Calculated properties

Task: estimate the r²SCAN result for LuYO3 (C2) (remark: signs depend on the cell's orientation).
Answer: piezoelectric coefficient d34 -0.2 pC/N and piezoelectric coefficient d36 0.0 pC/N

Task: estimate the r²SCAN result for O5Sc2Ti (Cmc21, No. 36) (remark: signs depend on the cell's orientation).
Answer: piezoelectric coefficient d15 -0.3 pC/N, piezoelectric coefficient d24 2.3 pC/N, piezoelectric coefficient d31 0.1 pC/N, piezoelectric coefficient d32 -0.3 pC/N and piezoelectric coefficient d33 0.0 pC/N

Task: estimate the r²SCAN result for Al3B4LaO12 (R32, No. 155) (remark: signs depend on the cell's orientation).
Answer: piezoelectric coefficient d11 5.9 pC/N and piezoelectric coefficient d14 -7.3 pC/N

Task: estimate the r2SCAN+rVV10 and r2SCAN result for Se4Sn2Zn (C2, No. 5) (remark: signs depend on the cell's orientation).
Answer: piezoelectric coefficient d34 -5.6 pC/N and piezoelectric coefficient d36 10.4 pC/N

Task: estimate the r2SCAN+rVV10 and r2SCAN result for GeSb2Te4 (R3m, No. 160) (remark: signs depend on the cell's orientation).
Answer: piezoelectric coefficient d15 -23.4 pC/N, piezoelectric coefficient d22 -11.3 pC/N, piezoelectric coefficient d31 -3.6 pC/N and piezoelectric coefficient d33 17.7 pC/N

Q: What does r2SCAN and HSE06 give for Gd3O24Y13 (P1, No. 1) (remark: signs depend on the cell's orientation)?
A: The piezoelectric coefficient d31 is 0.0 pC/N, the piezoelectric coefficient d32 is 0.0 pC/N, the piezoelectric coefficient d33 is -0.1 pC/N, the piezoelectric coefficient d34 is 0.1 pC/N, the piezoelectric coefficient d35 is 0.1 pC/N and the piezoelectric coefficient d36 is 0.0 pC/N.

Task: estimate the r²SCAN result for B2O5Pb2 (P1, No. 1) (remark: signs depend on the cell's orientation).
Answer: piezoelectric coefficient d21 3.8 pC/N, piezoelectric coefficient d22 -3.5 pC/N, piezoelectric coefficient d23 -1.5 pC/N, piezoelectric coefficient d24 5.8 pC/N, piezoelectric coefficient d25 4.3 pC/N and piezoelectric coefficient d26 -17.3 pC/N

Q: What does r2SCAN+U and HSE06 give for F6MgMnV (P42nm, No. 102) (remark: signs depend on the cell's orientation)?
A: The piezoelectric coefficient d15 is 0.5 pC/N, the piezoelectric coefficient d31 is 0.5 pC/N and the piezoelectric coefficient d33 is -0.8 pC/N.

Task: estimate the r²SCAN result for chalcopyrite CuGaS2 (remark: signs depend on the cell's orientation).
Answer: piezoelectric coefficient d14 1.4 pC/N and piezoelectric coefficient d36 1.6 pC/N

Task: estimate the r2SCAN+rVV10 and PBEsol+U result for MnIn2Se2S2 (C2) (remark: signs depend on the cell's orientation).
Answer: piezoelectric coefficient d34 7.2 pC/N and piezoelectric coefficient d36 3.5 pC/N

Task: estimate the r²SCAN result for Cu2S4SnZn (Pmn21, No. 31) (remark: signs depend on the cell's orientation).
Answer: piezoelectric coefficient d15 -4.0 pC/N, piezoelectric coefficient d24 -2.2 pC/N, piezoelectric coefficient d31 -1.2 pC/N, piezoelectric coefficient d32 -2.2 pC/N and piezoelectric coefficient d33 2.8 pC/N

Q: What does r²SCAN give for α-cristobalite O2Si (remark: signs depend on the cell's orientation)?
A: The piezoelectric coefficient d14 is 0.1 pC/N.

Task: estimate the r²SCAN result for P2Zn (Pna21, No. 33) (remark: signs depend on the cell's orientation).
Answer: piezoelectric coefficient d15 0.4 pC/N, piezoelectric coefficient d24 -0.3 pC/N, piezoelectric coefficient d31 -0.5 pC/N, piezoelectric coefficient d32 -0.3 pC/N and piezoelectric coefficient d33 0.3 pC/N

Task: estimate the r2SCAN+rVV10 and HSE06 result for P2S6V (P1, No. 1) (remark: signs depend on the cell's orientation).
Answer: piezoelectric coefficient d21 -1.2 pC/N, piezoelectric coefficient d22 -1.1 pC/N, piezoelectric coefficient d23 0.4 pC/N, piezoelectric coefficient d24 8.6 pC/N, piezoelectric coefficient d25 -8.8 pC/N and piezoelectric coefficient d26 1.4 pC/N

Q: What does r2SCAN and PBEsol+U give for S8TlV5 (Cm, No. 8) (remark: signs depend on the cell's orientation)?
A: The piezoelectric coefficient d31 is 1.2 pC/N, the piezoelectric coefficient d32 is 0.3 pC/N, the piezoelectric coefficient d33 is -1.0 pC/N and the piezoelectric coefficient d35 is -3.4 pC/N.

Q: What does r2SCAN+U and HSE06 give for CrSnAsO6 (P42nm) (remark: signs depend on the cell's orientation)?
A: The piezoelectric coefficient d15 is 0.0 pC/N, the piezoelectric coefficient d31 is -0.2 pC/N and the piezoelectric coefficient d33 is 0.2 pC/N.

Q: What does r²SCAN give for AgGa5S4Se4 (P-42m, No. 111) (remark: signs depend on the cell's orientation)?
A: The piezoelectric coefficient d14 is 4.3 pC/N and the piezoelectric coefficient d36 is 2.9 pC/N.

Q: What does r2SCAN+rVV10 and r2SCAN give for KLaS4Si (P21, No. 4) (remark: signs depend on the cell's orientation)?
A: The piezoelectric coefficient d34 is -3.4 pC/N and the piezoelectric coefficient d36 is 3.0 pC/N.

Q: What does r2SCAN+rVV10 and r2SCAN give for CdZnTeSe (Cc) (remark: signs depend on the cell's orientation)?
A: The piezoelectric coefficient d31 is -1.4 pC/N, the piezoelectric coefficient d32 is 1.5 pC/N, the piezoelectric coefficient d33 is -0.1 pC/N and the piezoelectric coefficient d35 is 0.7 pC/N.

Task: estimate the r2SCAN+U and HSE06 result for Ba3Fe2Ge4O14 (C2) (remark: signs depend on the cell's orientation).
Answer: piezoelectric coefficient d14 -1.7 pC/N, piezoelectric coefficient d16 -7.7 pC/N, piezoelectric coefficient d21 -12.8 pC/N, piezoelectric coefficient d22 28.9 pC/N, piezoelectric coefficient d23 -9.8 pC/N and piezoelectric coefficient d25 22.3 pC/N

Q: What does r²SCAN give for Ag3AuSe2 (R32, No. 155) (remark: signs depend on the cell's orientation)?
A: The piezoelectric coefficient d11 is 13.5 pC/N and the piezoelectric coefficient d14 is -13.6 pC/N.

Q: What does r²SCAN give for Ga2Mg2N4Sr (Cm, No. 8) (remark: signs depend on the cell's orientation)?
A: The piezoelectric coefficient d31 is -3.2 pC/N, the piezoelectric coefficient d32 is -1.7 pC/N, the piezoelectric coefficient d33 is 5.2 pC/N and the piezoelectric coefficient d35 is -2.6 pC/N.

Q: What does r²SCAN give for KLiO5Si2 (P21, No. 4) (remark: signs depend on the cell's orientation)?
A: The piezoelectric coefficient d14 is 0.6 pC/N, the piezoelectric coefficient d16 is 0.8 pC/N, the piezoelectric coefficient d21 is 0.4 pC/N, the piezoelectric coefficient d22 is -3.0 pC/N, the piezoelectric coefficient d23 is -0.6 pC/N and the piezoelectric coefficient d25 is 4.6 pC/N.

Task: estimate the r2SCAN+rVV10 and r2SCAN result for AgCu2NbSe4 (P-42m, No. 111) (remark: signs depend on the cell's orientation).
Answer: piezoelectric coefficient d14 -6.2 pC/N and piezoelectric coefficient d36 -5.1 pC/N